* gas-phase dissociation WO2(OiPr)2⁻ → WO2(OiPr) + OiPr⁻: ωB97M-V//ωB97X-D3(BJ) (remark: not checked against measurements) dissociation energy at 0 K 3.94 eV
* OsO3F⁺ → OsO3⁺ + F (gas phase): ωB97M-V//ωB97X-D3(BJ) (remark: not checked against measurements; unsure, as CCSD(T) disagrees) dissociation energy at 0 K 4.21 eV
* SbH2(NH2)⁺ → SbH(NH2)⁺ + H (gas phase): ωB97M-V//ωB97X-D3(BJ) (remark: not checked against measurements) dissociation energy at 0 K 1.37 eV
* the gas-phase dissociation FeBr(CO)3⁺ → Fe(CO)3⁺ + Br: ωB97M-V//ωB97X-D3(BJ) (remark: not checked against measurements; far from the other functionals) dissociation energy at 0 K 2.23 eV
* FeCl2⁺ → FeCl⁺ + Cl (gas phase): ωB97M-V//ωB97X-D3(BJ) (remark: not checked against measurements) dissociation energy at 0 K 2.26 eV
* reaction RhO⁻(g) → Rh(g) + O⁻(g): ωB97M-V//ωB97X-D3(BJ) (remark: not checked against measurements; unsure, as CCSD(T) disagrees; may be wrong, to judge by measurements; a ground state's spin is unsure; an atom's spin-orbit lowering may be too small) dissociation energy at 0 K 3.78 eV
* LaI3⁻(g) → LaI2⁻(g) + I(g): ωB97M-V//ωB97X-D3(BJ) (remark: not checked against measurements) dissociation energy at 0 K 4.13 eV
* the gas-phase dissociation Hf(MeCp)Me⁺ → HfMe⁺ + MeCp: ωB97M-V//ωB97X-D3(BJ) (remark: not checked against measurements; spin-contaminated) dissociation energy at 0 K 4.71 eV
* reaction PdS⁻(g) → Pd(g) + S⁻(g): ωB97M-V//ωB97X-D3(BJ) (remark: not checked against measurements; unsure, as CCSD(T) disagrees) dissociation energy at 0 K 2.07 eV
* gas-phase dissociation 1-C6H12⁺ → CH2CHCH2CH2⁺ (rearranged) + C2H5, parent molecule: 1-hexene: ωB97M-V//ωB97X-D3(BJ) (remark: not checked against measurements) dissociation energy at 0 K 1.13 eV
* gas-phase dissociation InMe(SiMe3)⁻ → In(SiMe3) + CH3⁻: ωB97M-V//ωB97X-D3(BJ) (remark: not checked against measurements) dissociation energy at 0 K 2.72 eV
* gas-phase dissociation BH2(OtBu)⁺ → BH2 + OtBu⁺ (rearranged): ωB97M-V//ωB97X-D3(BJ) (remark: not checked against measurements) dissociation energy at 0 K 2.15 eV
* gas-phase dissociation InMe2(OH)⁺ → InMe2 + OH⁺: ωB97M-V//ωB97X-D3(BJ) (remark: not checked against measurements) dissociation energy at 0 K 8.30 eV
* gas-phase dissociation RuCpH(CO)⁺ → RuCpH⁺ + CO: ωB97M-V//ωB97X-D3(BJ) (remark: not checked against measurements) dissociation energy at 0 K 1.83 eV
* removal of a neutral NH3 fragment from Rh(CO)(NH3)⁺ in vacuum to leave Rh(CO)⁺: ωB97M-V//ωB97X-D3(BJ) (remark: not checked against measurements; unsure, as CCSD(T) disagrees; a ground state's spin is unsure) dissociation energy at 0 K 2.16 eV
* AlCl(NCO)⁻(g) → Al(NCO)⁻(g) + Cl(g): ωB97M-V//ωB97X-D3(BJ) (remark: not checked against measurements) dissociation energy at 0 K 5.25 eV
* gas-phase dissociation ZnMe(SH)⁺ → ZnMe⁺ + SH: ωB97M-V//ωB97X-D3(BJ) (remark: not checked against measurements) dissociation energy at 0 K 1.64 eV
* the gas-phase dissociation WHCl4⁻ → WHCl3 + Cl⁻: ωB97M-V//ωB97X-D3(BJ) (remark: not checked against measurements) dissociation energy at 0 K 2.46 eV
* gas-phase dissociation GaH2(OEt)⁻ → GaH(OEt)⁻ + H: ωB97M-V//ωB97X-D3(BJ) (remark: not checked against measurements) dissociation energy at 0 K 2.02 eV
* gas-phase dissociation InCpCl2⁻ (rearranged) → InCl2⁻ + Cp: ωB97M-V//ωB97X-D3(BJ) (remark: not checked against measurements) dissociation energy at 0 K 0.86 eV
* I⁻ formation from gas-phase HfI3⁻ by neutral loss of HfI2: ωB97M-V//ωB97X-D3(BJ) (remark: not checked against measurements; a ground state's spin is unsure; spin-contaminated) dissociation energy at 0 K 2.06 eV
* the gas-phase dissociation Zr(allyl)Cl3⁺ → ZrCl3 + allyl⁺: ωB97M-V//ωB97X-D3(BJ) (remark: not checked against measurements) dissociation energy at 0 K 2.26 eV
* gas-phase dissociation Mo(NtBu)2Br2⁺ → Mo(NtBu)Br2⁺ + NtBu: ωB97M-V//ωB97X-D3(BJ) (remark: not checked against measurements; the double hybrid and the other functionals disagree) dissociation energy at 0 K 3.89 eV
* gas-phase dissociation GaCl2(NEtMe)⁻ → GaCl2⁻ + NEtMe: ωB97M-V//ωB97X-D3(BJ) (remark: not checked against measurements) dissociation energy at 0 K 1.18 eV